{"formula": "HfTa₂Fe₉", "sg": "No. 166", "xc": "r2SCAN", "heat of formation [eV/atom]": -0.07}